Simulation summary

When an isolated sheet of tungsten molybdenum sulfide (W2MoS6) (biaxially strained in plane by +1%) is calculated with HSE06 hybrid DFT, the calculated band gap is 2.32 eV.